DFT results

VMo3C2 (Pc), +2% biaxial strain in (001), no Poisson relaxation; DFT-PBEsol; N(E) within ~0.4 eV of E_F 0.606 states/eV per atom; mean in-plane stress σ_∥ (positive = tensile) 12.59 GPa
HfNbSn2O8 (P-4m2); DFT (LDA) (remark: doubtful); N(E) within ~0.4 eV of E_F 0.245 states/eV per atom
NbTa3O8 (Immm), using the NbV3O8 cell parameters; DFT-PBEsol; N(E) within ~0.4 eV of E_F 0.455 states/eV per atom
VW3Ge2Si6 (Cm), +1% biaxial strain in the (100) plane; DFT-PBEsol; N(E) within ~0.4 eV of E_F 0.265 states/eV per atom; energy difference ΔE with respect to the unstrained lattice 3.786 meV/atom; mean in-plane stress σ_∥ (positive = tensile) 4.514 GPa
W3ReFe8 (P3m1); DFT-PBE (remark: doubtful); N(E) within ~0.4 eV of E_F 1.135 states/eV per atom; spin polarization near the Fermi level 4.21 %; maximum local spin moment 1.211 μB
Co3Ag2Cu (P3m1), -1.6% biaxial strain parallel to (0001); DFT-PBE; N(E) within ~0.4 eV of E_F 0.782 states/eV per atom; spin polarization near the Fermi level -58.35 %; maximum local spin moment 1.729 μB; energy difference ΔE with respect to the unstrained lattice 6.685 meV/atom; mean in-plane stress σ_∥ (positive = tensile) -5.277 GPa
AuAlMn3O8 (Cm); DFT-PBEsol; N(E) within ~0.4 eV of E_F 0.326 states/eV per atom; spin polarization near the Fermi level -15.75 %; maximum local spin moment 2.713 μB
ScTiN2 (P4/mmm), ordered P4/mmm structure with 67% unlike-atom pairs; DFT-PBE; N(E) within ~0.4 eV of E_F 0.292 states/eV per atom; configurational energy relative to the ordered P4/mmm structure containing 22% unlike pairs 5.678 meV/atom
Ta5Ge3 (I4/mcm), +3.6% biaxial strain in (001), no Poisson relaxation; DFT-PBEsol; N(E) within ~0.4 eV of E_F 0.413 states/eV per atom; energy difference ΔE with respect to the unstrained lattice 60.96 meV/atom; mean in-plane stress σ_∥ (positive = tensile) 15.21 GPa
WFe (Cmmm), under uniaxial strain of +2% in the [001] direction, other dimensions fixed; revPBE; N(E) within ~0.4 eV of E_F 0.734 states/eV per atom; maximum local spin moment 2.133 μB
AlB5N4Sb2 (P3m1); rVV10; N(E) within ~0.4 eV of E_F 0.371 states/eV per atom
ZrTi7N8 (C2/m); DFT-PBEsol; N(E) within ~0.4 eV of E_F 0.397 states/eV per atom
AuCu3Sn4 (P-6m2), under +5.4% shear between [1-100] and [0001]; DFT-PBE; N(E) within ~0.4 eV of E_F 0.338 states/eV per atom
Au2In3Sn (R-3m), ordered R-3m structure with 50% unlike-atom pairs; r²SCAN+SOC; N(E) within ~0.4 eV of E_F 0.307 states/eV per atom
Nb2TiWO8 (Cm); DFT-r2SCAN; N(E) within ~0.4 eV of E_F 0.330 states/eV per atom
YTi4Cu3O12 (Im-3), +1.6% uniaxial strain along [111], other dimensions held; DFT-PBE; N(E) within ~0.4 eV of E_F 0.200 states/eV per atom; maximum local spin moment 0.425 μB; energy difference ΔE with respect to the unstrained lattice 2.409 meV/atom; σ_uniaxial (tensile > 0) 5.045 GPa
Mg14AlSb (P-6m2); DFT-PBE; N(E) within ~0.4 eV of E_F 0.409 states/eV per atom
W2Mo5N7 (P-6m2), +3% biaxial strain parallel to (0001); DFT-r2SCAN; N(E) within ~0.4 eV of E_F 0.598 states/eV per atom; energy difference ΔE with respect to the unstrained lattice 37.56 meV/atom; mean in-plane stress σ_∥ (positive = tensile) 18.73 GPa
Re4S5Se3 (Pm); r²SCAN+rVV10; N(E) within ~0.4 eV of E_F 0.263 states/eV per atom
Ni5Se8 (C2/m); DFT (LDA); N(E) within ~0.4 eV of E_F 0.603 states/eV per atom
Mo3ReS8 (Pmm2), uniaxial strain ε = +0.5% along [100]; PBE+D3(BJ); N(E) within ~0.4 eV of E_F 0.246 states/eV per atom; energy difference ΔE with respect to the unstrained lattice 0.188 meV/atom; σ_uniaxial (tensile > 0) 0.869 GPa
NbMo3Se4Te4 (P3m1); DFT (LDA) (remark: doubtful); N(E) within ~0.4 eV of E_F 0.286 states/eV per atom
CoNi7Al8 (Pmmm), -0.5% biaxial strain parallel to (001); DFT-PBEsol; N(E) within ~0.4 eV of E_F 0.474 states/eV per atom; spin polarization near the Fermi level -1.81 %; maximum local spin moment 0.397 μB
Ga8N5P3 (P3m1); r²SCAN+D3(BJ); N(E) within ~0.4 eV of E_F 0.252 states/eV per atom
MgCu7S6Se2 (P3m1); DFT-r2SCAN; N(E) within ~0.4 eV of E_F 0.724 states/eV per atom
Ta2Se3Te (P3m1); DFT (LDA); N(E) within ~0.4 eV of E_F 0.582 states/eV per atom
MgCo6Si4Ge2 (P3m1), +2% biaxial strain in (0001), no Poisson relaxation; BLYP; N(E) within ~0.4 eV of E_F 0.505 states/eV per atom
WMoGe2Si2 (Cm), -3% biaxial strain in the (010) plane, other dimensions held; BLYP; N(E) within ~0.4 eV of E_F 0.170 states/eV per atom
NbWMo2S8 (P3m1); r²SCAN+rVV10 (remark: doubtful); N(E) within ~0.4 eV of E_F 0.180 states/eV per atom
MnFePtNi (Pmm2), -1% biaxial strain in the (001) plane; DFT-PBEsol; N(E) within ~0.4 eV of E_F 0.986 states/eV per atom; maximum local spin moment 3.404 μB
WTaS2Se2 (Pm); optB88-vdW; N(E) within ~0.4 eV of E_F 0.408 states/eV per atom
SnVSe4 (Pc); DFT-PBEsol; N(E) within ~0.4 eV of E_F 0.456 states/eV per atom; spin polarization near the Fermi level 56.32 %; maximum local spin moment 1.151 μB